Simulation summary

- bare TiN(100) surface, RuO4 adsorbed on a full inhibitor layer of butylamine (bound by BuNH2 → C4H10N* + ½ H2; 5.6 per nm²), less one molecule per cell,, 1.78 nm² slab cell, gas phase at 10 Pa: transition-state theory on rev-vdW-DF2//r2SCAN+rVV10 (remark: not checked against measurements; the adsorbed precursor has a lower state, perhaps behind a barrier; with estimated vibrations) log10(equilibrium coverage) of the molecularly adsorbed species at 250 °C, as a fraction of sites and with reactions neglected 0.0
- Ag (space group Fm-3m), unsupported nanowire of diameter 0.78 nm with its axis along [110], made, 8 atoms per unit cell, T = 300 K, transport along the wire axis: PBEsol + non-self-consistent spin-orbit coupling on rescaled r2SCAN geometries (remark: not checked against measurements) Sharvin conductance at a Fermi-level offset of -0.2 eV 5.98 G₀, Sharvin conductance at a Fermi-level offset of -0.1 eV 5.99 G₀, Sharvin conductance at a Fermi-level offset of +0.1 eV 5.69 G₀, Sharvin conductance at a Fermi-level offset of +0.2 eV 5.08 G₀
- the aqueous cleavage of the Si-O bond of Si(OSiH3)F2-OSiH3 (a cluster model of SiO2) by NH3, 3 further explicit waters, etchant at 1 mol/L, associative path: ωB97M-V/SMD//B3LYP-D4 (remark: this method missed its lab check) ΔG(INT3, adduct) vs. separated reactants at 25 °C 42.2 kJ mol⁻¹, Gibbs free energy of the fourth transition state (Si-O bond cleavage) relative to the separated reactants at 25 °C 46.7 kJ mol⁻¹, relative free energy of the product complex (PC) at 25 °C, with the sum of the isolated reactants set to zero 23.0 kJ mol⁻¹
- Zn at the Σ17 (410)[001] symmetric tilt grain boundary in fcc Cu, substitutional solute on the Cu site, 3.79 atoms nm⁻²: r2SCAN + Landauer transport (remark: this method missed its lab check on pure metals' clean boundaries; may not be converged) Δγ_GB (specific resistance change from the clean GB) -0.014 fΩ m², ASR (area-specific resistance) 0.115 fΩ m², mean electron reflectivity 11.6 %, Landauer–Büttiker conductance per unit area 1.005 ×10¹⁵ S/m²
- hydroxylated m-ZrO2(-111) surface (4.5 bridging OH/nm²), reaction [C4H10O3P]H* + Hf(NMe2)4 → [C4H10O3P]Hf(NMe2)3* + HNMe2 (Hf(NMe2)4 = tetrakis(dimethylamido)hafnium) at a full inhibitor layer of butylphosphonic acid (bound by BuPO3H2 + OH* → PC4H10O3* + H2O; 4.5 per nm²), less one molecule per cell,, 1.33 nm² slab cell, gas phase at 10 Pa: transition-state theory on HSE06-D3(BJ)//r2SCAN+rVV10 (remark: not checked against measurements; a chelated product may be lower; from a constrained structure, not a true saddle; the reference layer relaxed to a lower form; the top may be a constrained point on the way into the layer; with estimated vibrations) log10(k_−1/s⁻¹) for the reverse step at 250 °C 2.3
- free-standing (01-11) film of 6 cation layers cut from hexagonal (P-3m1) La2O3, 1 H2O adsorbed per side per 55 Å², (2×1) surface unit cell, indices of the 3.9 × 3.9 × 6.1 Å bulk cell: one-shot HSE06 on r2SCAN+rVV10 orbitals and geometries (remark: not checked against measurements) energy relative to the bulk hexagonal (P-3m1) phase and free H2O at 0 K 60.1 meV per cation
- the reaction Al(CH3CH(CH3)O)I* → AlI* + CH3CH(CH3)O* on Al-terminated Al3Ti(110): optB88-vdW//rev-vdW-DF2 (remark: the same calculation in rev-vdW-DF2 missed its lab check; the saddle has no imaginary mode on a rigid slab) forward activation barrier from the adsorbed reactant 0.79 eV
- clean α-Al2O3(0001) surface, etch step *OH + *OH → *O + H2O(g) (H2O forming from OH and a neighbouring OH; once the site has reacted with 2 HBr), in-plane cell area of 1.37 nm²: r2SCAN+rVV10 (remark: not checked against measurements; the initial surface may have a lower form; the product is barely a minimum) E_a,rev (from adsorbed products) 0.03 eV
- zincite (ZnO), Ta_Zn center, defects of charge +3, no scattering by free electrons or holes, mean over crystal directions: r2SCAN + T-matrix and Boltzmann transport (remark: this method missed its lab check on dopants that give free carriers; the defect's scattering is probably a little low) defect density threshold for 10% suppression of κ_ph at T = 300 K 3.8e+18 cm^-3, defect density threshold for 50% suppression of κ_ph at T = 300 K 5.8e+19 cm^-3
- aqueous conversion of [Ta(NH2O)(OH)4(H2O)] (distorted pentagonal bipyramidal, singlet, ligand bound by 1 O on N and 1 amine N) to [Ta(NH2OH)(OH)5] (octahedral, singlet, ligand bound by 1 amine N, protonated at O on N), balanced by liquid water; ligand, in any protonation state: hydroxylamine: r2SCAN-D4/SMD//B3LYP-D4 with no outer waters (remark: not checked against measurements) standard-state Gibbs free energy change (25 °C) 18.6 kJ mol⁻¹
- gas-phase dissociation cyclohexene → C6H9 (SMILES [CH]1C=CCCC1) + H: r2SCAN-D4//ωB97X-D3(BJ) (remark: not checked against measurements) energy required to break the bond at T = 0 K 3.24 eV
- loss of Cl⁻ from SiCl2(NH3) on gas-phase electron attachment to leave neutral SiCl(NH3): r2SCAN-D4//ωB97X-D3(BJ) (remark: not checked against measurements) thermochemical threshold at 0 K 0.82 eV
- InGaZnO4 glass, reaction In-O + H2O → In-OH + H-O of one molecule with one In-O bond, for the bond with the lowest-energy transition state found: r2SCAN+rVV10 (remark: barely checked against measurements; a learned potential made the glass; probably about 0.2 eV too low, to judge by coupled cluster on molecules; the search is unsure in glasses with a metal; the molecule may have easier ways to react; the attacked bond doesn't fully break; includes the molecule's move from another atom, where it may react more easily) activation barrier ΔE‡ referenced to the molecule's most stable precursor state at the bond 0.11 eV
- the gas-phase oxidative addition Rh(EtCp) + NH3 → RhH(EtCp)(NH2): ωB97M-V//ωB97X-D3(BJ) (remark: this method missed its lab check on activation energies) Δ‡H at 298 K (singlet PES, referenced to separated reactants) 25.5 kJ mol⁻¹
- orthorhombic (Pca2_1) Hf0.5Zr0.5O2(001) ferroelectric capacitor with Ti-terminated TiN(111) electrodes at zero bias, 8 cation layers thick, ordered alloy, rock-salt TiN strained to match the film, abrupt interfaces, single domain, polarization referenced to cubic fluorite, 1/6 extra O per outermost cation at the top interface, polarization pointing toward that interface: r2SCAN+rVV10 (remark: not checked against measurements; sensitive to spin) E_z in the film (+z along the out-of-plane polarization) -0.2 MV/cm
- aqueous cleavage of the Si-N bond of SiCl(OH)2-NHSiH3 (a cluster model of nitride with leftover Cl) by OH⁻, associative pathway, 3 additional explicit waters, etchant concentration 1 mol/L: DLPNO-CCSD(T)/CBS//B3LYP-D4 plus ωB97M-V/SMD solvation (remark: this method missed its lab check; the change with temperature is unreliable; a lower path may exist; ωB97M-V's Si-N barriers are far below those from measured etch rates) log10 of the per-bond transition state theory rate in s⁻¹ at 80 °C in 1 M etchant 1.1